Calculated properties

WC run on Na3CoO2 in P42/mnm, #136 finished: maximum atom-resolved spin moment = 1.667 μ_B
HSE06 run on NbV3O8 in C2/m, #12 finished: maximum atom-resolved spin moment = 1.929 μ_B
optB86b-vdW run on ScRhZn4 in F-43m, #216, neutral Rh vacancy, 24-atom host supercell finished: maximum atom-resolved spin moment = 0.081 μ_B
HSE06 run on VO2 in C2/m, #12 finished: maximum atom-resolved spin moment = 0.909 μ_B
PBEsol run on VRu3Si2 in P4/mmm, #123, (110) facet, t_film = 8.2 Å (remark: doubtful) finished: maximum atom-resolved spin moment = 0.000 μ_B
r2SCAN run on Y2FeC2 in C2/m, #12 finished: maximum atom-resolved spin moment = 1.915 μ_B
r2SCAN run on TbSeO3Cl in Pnma, #62, (010) facet, t_film = 3.5 Å finished: maximum atom-resolved spin moment = 5.844 μ_B
HSE12 run on Mo3VS6Se2 in P-6m2, #187 finished: maximum atom-resolved spin moment = 1.368 μ_B